Computed values

compound & space group & theory & electronic density of states near the Fermi level (within about 0.2 eV) [states/eV per atom] & spin polarization near the Fermi level [%] & maximum local spin moment [Bohr magnetons] \\
\hline
CoNi₂Ru₃Si₃ & I-4m2 & PBEsol & 1.088 & -17.80 & 0.862 \\